{"compound": "In2GaAl2P5", "space_group": "No. 160", "system": "Si replacing In (site 1 of 2), 1 in 8", "method": "DFT-PBEsol", "lattice constant a [Å]": 3.967, "lattice constant c [Å]": 48.24, "mean distance from the doped site to its 4 nearest neighbours [Å]": 2.286, "change in volume per atom [%]": -1.682}
{"compound": "NbRu2Al", "space_group": "Fm-3m", "system": "(110) surface, 8.6 Å film", "method": "DFT (LDA)", "density of states within about 0.2 eV of the Fermi level [states/eV per atom]": 0.569}
{"compound": "MgCd2HgTe4", "space_group": "No. 8", "method": "DFT-PBEsol", "formation energy [eV/atom]": -0.41}
{"compound": "rock-salt HfN", "space_group": "Fm-3m", "system": "neutral Hf vacancy, 32-atom cell", "method": "TPSS", "density of states within about 0.4 eV of the Fermi level [states/eV per atom]": 0.277}
{"compound": "KFe2As2", "space_group": "No. 139", "system": "(101)-oriented surface, 3.6 Å film", "method": "DFT-PBEsol", "mean distance to the nearest neighbour [Å]": 2.513, "distance between the film's outermost nuclei [Å]": 2.672, "shortest distance between two atoms [Å]": 2.308}
{"compound": "Fe", "space_group": "No. 225", "system": "(110)-oriented surface, 6.0 Å film", "method": "revPBE", "remark": "doubtful", "work function [eV]": 4.25, "experimental value": "Fe (phase not stated): work function = 4.5 eV (single crystal, (110) face, stepped surface)"}
{"compound": "PtNi3", "system": "slab model of the (111) surface, about 8 Å thick", "method": "DFT-PBEsol", "density of states within about 0.2 eV of the Fermi level [states/eV per atom]": 1.751, "spin polarisation near the Fermi level [%]": -74.51, "largest spin moment on one atom [μB]": 0.761}
{"compound": "Ga4Te3S", "space_group": "No. 156", "system": "Fe replacing Ga (site 1 of 4), under -2% of biaxial strain in the (0001) plane, 1 in 16", "method": "DFT (LDA)", "remark": "doubtful: the moment doesn't fit the electron count, so bands are partly filled on this k-mesh", "net spin moment of the cell [μB]": 4.08, "largest spin moment on one atom [μB]": 3.373}
{"compound": "ZrPbGeSiO8", "space_group": "No. 82", "method": "DFT-PBEsol", "density [g/cm³]": 6.912, "mean distance to the nearest neighbour [Å]": 1.796, "lattice constant a [Å]": 4.825, "lattice constant c [Å]": 10.88, "mean distance from Zr to its 8 nearest neighbours [Å]": 2.203, "mean distance from Pb to its 8 nearest neighbours [Å]": 2.294}
{"compound": "RbFeCl3", "space_group": "No. 194", "system": "(10-10)-oriented surface, 12.2 Å film", "method": "DFT (LDA)", "remark": "doubtful: it includes the strain energy of another functional's geometry", "surface energy [J/m2]": 0.24}
{"compound": "GaAlB2N4", "space_group": "No. 8", "system": "(010)-oriented surface, 7.1 Å film", "method": "SCAN", "electron affinity [eV]": 3.06}
{"compound": "Ag", "space_group": "Fm-3m", "method": "r2SCAN+D3(BJ)", "density of states within about 0.2 eV of the Fermi level [states/eV per atom]": 0.262, "mean Fermi velocity [10⁵ m/s]": 14.54}